At the r2SCAN+rVV10 level, a film of Co2MnSn (100) on ThOSe (001) shows a minimum interfacial distance of 2.34 angstrom and a dipole-induced potential shift at the interface of -0.62 eV.
According to r2SCAN+rVV10, a film of Pt (111) on AlInN2 (010) [wurtzite (10-10)] has a minimum interfacial distance of 2.10 angstrom and a dipole-induced potential shift at the interface of 1.25 eV.
At the r2SCAN+rVV10 level, a film of V2AlC (0001) on CsAuCl3 (112) shows a minimum interfacial distance of 2.34 angstrom and a dipole-induced potential shift at the interface of -0.70 eV.
According to r2SCAN+rVV10, a film of NiGe (011) on BaO2 (110) has a minimum interfacial distance of 1.71 angstrom and a dipole-induced potential shift at the interface of 1.87 eV.
According to r2SCAN+rVV10, a film of ZrSiS (001) on tetragonal GeO2 (100) has a minimum interfacial distance of 2.97 angstrom and a dipole-induced potential shift at the interface of -0.94 eV.
At the r2SCAN+rVV10 level, I4/mcm Ni2B(101) on Fm-3m ScN(100) shows a minimum interfacial distance of 1.95 angstrom and a dipole-induced potential shift at the interface of 1.59 eV.
According to r2SCAN+rVV10, a film of Nd (0001) on InGaP2 (100) [zincblende (110)] has a minimum interfacial distance of 2.80 angstrom and a dipole-induced potential shift at the interface of -1.37 eV.
At the r2SCAN+rVV10 level, a film of PtSi (011) on BaNiO3 (10-10) shows a minimum interfacial distance of 1.59 angstrom and a dipole-induced potential shift at the interface of 2.38 eV.